Relaxed structures from a DFT study of Ti at the coincidence interface of Cu(111) with O-terminated α-Al2O3(0001)

They can include metastable forms and reference structures, such as a clean host or a free molecule. Learned potentials proposed many of the starting structures, and made any amorphous part.

A slab (Al32Cu90O60), relaxed in r2SCAN with the first 33 atoms held:
182
Lattice="8.8491 2.1896 0 -6.3208 6.5688 0 0 0 36.83" pbc="T T F"
Al 1.896 1.819 15.084
Al 6.302 2.927 15.069
Al -1.266 5.081 15.069
Al 3.181 6.208 15.069
Al -0.605 2.545 15.293
Al 3.775 3.622 15.293
Al -3.803 5.859 15.293
Al 0.632 6.928 15.314
O 2.903 0.744 16.211
O 0.462 1.484 16.211
O 2.323 3.228 16.211
O 4.885 2.6 16.274
O -0.275 4.017 16.274
O 6.787 4.305 16.273
O -2.702 4.812 16.273
O 4.131 5.099 16.273
O 3.607 7.599 16.274
O 7.2 1.836 16.356
O 1.787 5.976 16.356
O -0.77 6.404 16.356
Cu 5.689 5.469 17.374
Cu 0.541 5.309 17.663
Cu 2.08 7.659 17.663
Cu -0.724 7.817 17.663
Cu 7.022 3.241 17.867
Cu 3.093 5.428 17.867
Cu -1.898 5.547 17.867
Cu 0.682 1.07 17.967
Cu 3.152 1.141 17.967
Cu -0.692 3.242 17.968
Cu 1.855 3.245 17.967
Cu 4.423 3.349 17.968
Cu -4.363 5.435 17.968
O -3.718 4.334 6.498
O 4.138 5.763 7.091
O -0.111 5.979 7.246
O 0.678 1.385 7.349
O -0.789 3.369 7.272
O 3.117 3.211 7.376
O 1.3 5.551 7.427
O -4.463 6.942 7.357
O 0.825 8.274 7.449
O -1.96 2.46 7.487
O 4.543 2.614 7.468
O -2.943 5.09 7.49
Al 6.335 3.03 8.122
Al 2.84 6.123 8.248
Al 2.048 1.954 8.284
Al -1.262 4.922 8.252
Al 0.494 7.05 8.675
Al -0.567 2.43 8.819
Al -3.872 5.898 8.85
Al 3.883 3.585 8.969
O 0.989 2.91 9.517
O -2.222 6.159 9.515
O 2.163 7.228 9.519
O 5.421 4.006 9.583
O 2.784 4.835 9.562
O 4.498 6.565 9.631
O 5.855 1.594 9.674
O 3.26 2.112 9.69
O 7.698 3.22 9.66
O -1.606 3.739 9.665
O 0.093 5.467 9.655
O 1.492 0.487 9.776
Al -3.138 3.328 10.53
Al 1.254 4.404 10.527
Al -1.887 7.624 10.58
Al 2.509 8.733 10.559
Al 6.323 2.909 10.941
Al -1.232 5.105 10.945
Al 3.184 6.213 10.945
Al 1.89 1.796 11.012
O -2.187 2.271 11.835
O 4.815 2.453 11.843
O 2.251 3.375 11.804
O -0.086 4.031 11.837
O -2.766 4.653 11.816
O 4.327 5.122 11.806
O 1.668 5.741 11.812
O 1.156 8.4 11.842
O 0.368 1.359 11.855
O -0.919 6.632 11.86
O -3.247 7.306 11.862
O 3.488 7.73 11.853
Al -0.641 2.555 12.737
Al 3.795 3.647 12.731
Al -3.796 5.828 12.739
Al 0.637 6.923 12.738
Al 8.843 2.192 13.208
Al 1.269 4.367 13.193
Al 5.692 5.463 13.181
Al -1.899 7.656 13.216
O 3.371 2.294 14.024
O 0.75 2.866 14.025
O -1.606 3.583 14.047
O -4.197 4.47 14.043
O 2.824 4.699 14.038
O -4.758 6.868 14.027
O -1.065 1.185 14.055
O 5.17 3.974 14.052
O 0.236 5.565 14.072
O -2.396 6.144 14.059
O 2.011 7.26 14.08
O -0.345 7.955 14.082
Cu 0.631 6.927 19.706
Cu -1.931 2.523 19.893
Cu 5.695 2.53 19.9
Cu 8.219 2.515 19.904
Cu -3.122 4.722 19.894
Cu -0.62 4.753 19.9
Cu 1.866 4.752 19.905
Cu 4.419 4.779 19.895
Cu -1.869 6.947 19.905
Cu 3.141 6.931 19.9
Cu 0.617 2.538 19.977
Cu 3.157 2.566 19.978
Cu -4.409 6.921 19.978
Cu 6.943 1.796 21.941
Cu -0.615 6.197 21.942
Cu 1.881 6.211 21.941
Cu -0.651 1.799 21.986
Cu 1.893 1.816 22.021
Cu 4.424 1.813 21.991
Cu -1.89 3.994 21.958
Cu 0.63 4.009 21.99
Cu 3.151 4.028 21.987
Cu 5.671 4.004 21.958
Cu -5.695 6.194 21.989
Cu -3.141 6.19 21.987
Cu 4.427 6.209 21.958
Cu -0.638 3.267 24.035
Cu 4.414 3.27 24.037
Cu 6.935 3.262 24.027
Cu -4.43 5.462 24.036
Cu -1.891 5.455 24.028
Cu 0.63 5.466 24.035
Cu 3.151 5.472 24.028
Cu 5.681 5.46 24.022
Cu -0.636 7.641 24.035
Cu 1.881 7.65 24.034
Cu 0.62 1.08 24.054
Cu 3.157 1.076 24.055
Cu 1.891 3.275 24.055
Cu -1.907 2.539 26.087
Cu 0.621 2.543 26.107
Cu 3.154 2.537 26.107
Cu 5.681 2.533 26.099
Cu 8.199 2.536 26.101
Cu -3.172 4.729 26.087
Cu -0.639 4.733 26.1
Cu 1.887 4.736 26.103
Cu 4.413 4.728 26.086
Cu -4.439 6.915 26.106
Cu -1.901 6.913 26.103
Cu 0.622 6.918 26.116
Cu 3.144 6.919 26.098
Cu -0.652 1.801 28.149
Cu -1.914 3.994 28.147
Cu 5.678 3.992 28.147
Cu -3.172 6.177 28.149
Cu 4.409 6.177 28.146
Cu 1.882 1.801 28.156
Cu 4.421 1.796 28.162
Cu 6.938 1.781 28.196
Cu 0.617 4.002 28.162
Cu 3.148 3.995 28.15
Cu -5.713 6.174 28.161
Cu -0.628 6.19 28.197
Cu 1.864 6.19 28.196
Cu -1.914 2.526 30.205
Cu 0.621 2.538 30.209
Cu 3.15 2.527 30.209
Cu 5.662 2.557 30.178
Cu 8.218 2.555 30.177
Cu -3.166 4.722 30.204
Cu -0.66 4.699 30.179
Cu 1.893 4.698 30.178
Cu 4.407 4.731 30.204
Cu -4.444 6.912 30.208
Cu -1.934 6.914 30.178
Cu 3.172 6.912 30.176

A slab (Al32Cu90O60), relaxed in r2SCAN with the first 33 atoms held:
182
Lattice="8.8491 2.1896 0 -6.3208 6.5688 0 0 0 36.83" pbc="T T F"
Al 1.896 1.819 15.084
Al 6.302 2.927 15.069
Al -1.266 5.081 15.069
Al 3.181 6.208 15.069
Al -0.605 2.545 15.293
Al 3.775 3.622 15.293
Al -3.803 5.859 15.293
Al 0.632 6.928 15.314
O 2.903 0.744 16.211
O 0.462 1.484 16.211
O 2.323 3.228 16.211
O 4.885 2.6 16.274
O -0.275 4.017 16.274
O 6.787 4.305 16.273
O -2.702 4.812 16.273
O 4.131 5.099 16.273
O 3.607 7.599 16.274
O 7.2 1.836 16.356
O 1.787 5.976 16.356
O -0.77 6.404 16.356
Cu 5.689 5.469 17.374
Cu 0.541 5.309 17.663
Cu 2.08 7.659 17.663
Cu -0.724 7.817 17.663
Cu 7.022 3.241 17.867
Cu 3.093 5.428 17.867
Cu -1.898 5.547 17.867
Cu 0.682 1.07 17.967
Cu 3.152 1.141 17.967
Cu -0.692 3.242 17.968
Cu 1.855 3.245 17.967
Cu 4.423 3.349 17.968
Cu -4.363 5.435 17.968
O -3.719 4.335 6.499
O 4.14 5.762 7.095
O -0.11 5.979 7.245
O 0.677 1.385 7.349
O -0.787 3.369 7.273
O 3.116 3.211 7.376
O 1.301 5.552 7.427
O -4.464 6.941 7.357
O 0.821 8.276 7.447
O -1.958 2.461 7.486
O 4.542 2.615 7.468
O -2.943 5.091 7.489
Al 6.333 3.033 8.121
Al 2.841 6.123 8.249
Al 2.047 1.953 8.284
Al -1.261 4.922 8.253
Al 0.494 7.051 8.674
Al -0.567 2.43 8.819
Al -3.872 5.898 8.85
Al 3.882 3.585 8.969
O 0.989 2.91 9.517
O -2.223 6.158 9.515
O 2.163 7.229 9.519
O 5.42 4.006 9.583
O 2.783 4.835 9.563
O 4.497 6.565 9.631
O 5.854 1.593 9.675
O 3.26 2.111 9.69
O 7.698 3.22 9.66
O -1.607 3.738 9.666
O 0.093 5.467 9.654
O 1.492 0.487 9.776
Al -3.139 3.327 10.53
Al 1.253 4.404 10.527
Al -1.887 7.623 10.581
Al 2.509 8.733 10.559
Al 6.323 2.909 10.94
Al -1.233 5.104 10.945
Al 3.184 6.214 10.946
Al 1.89 1.796 11.012
O 4.815 2.453 11.843
O 2.251 3.375 11.804
O -0.086 4.031 11.837
O 6.662 4.461 11.835
O -2.766 4.653 11.817
O 4.327 5.122 11.806
O 1.668 5.741 11.813
O 1.156 8.4 11.842
O 0.368 1.359 11.855
O -0.919 6.632 11.86
O -3.247 7.306 11.862
O 3.488 7.73 11.853
Al -0.641 2.554 12.737
Al 3.795 3.646 12.731
Al -3.796 5.828 12.739
Al 0.637 6.923 12.738
Al 8.843 2.192 13.208
Al 1.269 4.367 13.193
Al 5.692 5.463 13.181
Al -1.899 7.656 13.216
O 3.371 2.294 14.024
O 0.75 2.866 14.026
O -1.606 3.583 14.047
O -4.197 4.47 14.044
O 2.824 4.699 14.038
O -4.758 6.869 14.027
O -1.065 1.185 14.055
O 5.17 3.974 14.052
O 0.236 5.565 14.072
O -2.396 6.144 14.059
O 2.011 7.261 14.081
O -0.345 7.955 14.082
Cu 0.631 6.929 19.707
Cu -1.931 2.525 19.894
Cu 5.695 2.532 19.901
Cu 8.218 2.517 19.905
Cu -3.123 4.726 19.896
Cu -0.62 4.755 19.899
Cu 1.866 4.754 19.905
Cu 4.419 4.781 19.895
Cu -1.869 6.949 19.906
Cu 3.14 6.933 19.899
Cu 0.617 2.54 19.976
Cu 3.157 2.569 19.978
Cu -4.409 6.924 19.977
Cu 6.942 1.8 21.942
Cu -0.617 6.201 21.943
Cu 1.881 6.214 21.941
Cu -0.651 1.802 21.984
Cu 1.893 1.82 22.019
Cu 4.423 1.818 21.991
Cu -1.892 3.998 21.958
Cu 0.628 4.012 21.988
Cu 3.151 4.032 21.987
Cu 5.671 4.008 21.959
Cu -5.694 6.197 21.989
Cu -3.143 6.195 21.988
Cu 4.427 6.212 21.96
Cu -0.64 3.27 24.033
Cu 1.891 3.282 24.049
Cu 4.413 3.278 24.041
Cu 6.936 3.265 24.026
Cu -4.431 5.466 24.042
Cu -1.895 5.46 24.026
Cu 0.629 5.468 24.031
Cu 3.151 5.48 24.032
Cu 5.68 5.464 24.028
Cu -0.638 7.648 24.034
Cu 1.885 7.654 24.034
Cu 0.62 1.084 24.05
Cu 3.155 1.083 24.054
Cu -1.909 2.539 26.087
Cu 0.622 2.548 26.099
Cu 3.149 2.549 26.106
Cu 5.679 2.541 26.098
Cu 8.206 2.541 26.101
Cu -3.174 4.732 26.095
Cu -0.645 4.734 26.09
Cu 1.887 4.744 26.103
Cu 4.411 4.741 26.096
Cu -4.44 6.92 26.108
Cu -1.909 6.919 26.101
Cu 0.624 6.922 26.099
Cu 3.148 6.927 26.115
Cu -1.914 3.991 28.147
Cu 5.673 4.001 28.145
Cu -0.645 6.183 28.148
Cu -0.644 1.809 28.151
Cu 1.877 1.808 28.152
Cu 4.409 1.807 28.153
Cu 6.947 1.804 28.159
Cu 0.614 4.003 28.152
Cu 3.144 4.009 28.16
Cu -5.705 6.167 28.199
Cu -3.184 6.18 28.16
Cu 1.899 6.198 28.197
Cu 4.392 6.197 28.192
Cu -1.915 2.548 30.205
Cu 0.612 2.534 30.208
Cu 3.149 2.546 30.208
Cu 5.678 2.536 30.206
Cu 8.188 2.564 30.178
Cu -3.15 4.73 30.176
Cu -0.64 4.73 30.206
Cu 1.868 4.707 30.179
Cu 4.421 4.706 30.175
Cu -4.424 6.942 30.179
Cu -1.918 6.92 30.207
Cu 0.591 6.921 30.177
